Computed values

Crystal	System	Theory	Remark	Shortest Mo-Cl bond distance [Å]	Longest Mo-Cl bond distance [Å]	Minimum Mo–O bond distance to the substrate [Å]	Maximum Mo–O bond distance to the substrate [Å]	Height above the topmost non-hydrogen atom of the adsorbate-free surface [Å]
amorphous SiO<sub>2</sub> bearing 4.1 OH groups per square nanometer	Mo atom (in Cl3Mo; bonded to 3 Cl, and to 2 O of the surface) of the adsorbed product of the step O-H* + O-MoCl4* → (O)2MoCl3* + HCl (earlier: MoCl5 binds at O-H and loses Cl as HCl), θ = 0.69 nm⁻²	r2SCAN+rVV10	one small patch, and a learned potential made the glass; the surface is metastable, as it has a lower form; the product may have lower forms	2.26	2.35	1.78	1.85	0.7